DFT results

## SiO2(101) surface (α-cristobalite) bearing 4.9 OH/nm² as single silanols, reaction O-Zr(C5H5)(NMe2)2* + H2O → O-Zr(C5H5)(NMe2)(OH)* + HNMe2 (co-reactant's ligand exchange; following O-H* + ZrCp(NMe2)3 → O-Zr(C5H5)(NMe2)2* + HNMe2; the grafted Zr is bonded to one O of the surface), cell cross-section 1.63 nm² parallel to the surface
RPBE//r²SCAN+rVV10 results
remark: r2SCAN+rVV10 missed its lab check on barriers; a barrierless path may exist
activation energy with respect to the adsorbed reactant: 0.65 eV
transition-state energy relative to the separated reactants: 0.37 eV
reverse activation energy from the adsorbed products: 0.67 eV
effective energy barrier including the desorption step (largest climb from any state to any later state): 0.65 eV

## amorphous InGaZnO4 with 6.9 OH per nm², reaction O-SnMe3* + H2O → O-SnMe2(OH)* + CH4 (co-reactant's ligand exchange; following O-H* + SnMe4 → O-SnMe3* + CH4; the grafted Sn is bonded to one O of the surface), 1.16 nm² cell
HSE06-D3(BJ)//r²SCAN+rVV10 results
remark: r2SCAN+rVV10 missed its lab check on barriers; a lower path may exist; one patch of a glass that a learned potential made
activation energy with respect to the adsorbed reactant: 1.61 eV
transition-state energy relative to the separated reactants: 0.92 eV
reverse activation energy from the adsorbed products: 1.84 eV
effective energy barrier including the desorption step (largest climb from any state to any later state): 1.61 eV

## clean (111) facet of Cu, reaction C4H9S* → C4H9* + S* at a full inhibitor layer of butanethiol (bound by BuSH → C4H9S* + ½ H2; 6.1 per nm²), cell footprint 1.48 nm²
RPBE//r²SCAN+rVV10 results
remark: r2SCAN+rVV10 missed its lab check on layers' densities and losses
barrier height: 1.61 eV

## H-covered Si0.5Ge0.5(001)-2×1, coherently strained to Si (−2.0% in-plane strain), reaction H* + H* → H2(g) (recombinative desorption) at the two atoms of one dimer (Si-H and Si-H), cell cross-section 2.36 nm² parallel to the surface
HSE06-D3(BJ)//r²SCAN+rVV10 results
remark: r2SCAN+rVV10 missed its lab check on barriers; one random arrangement of the alloy
forward activation energy: 2.64 eV
reverse activation energy from the adsorbed products: 0.58 eV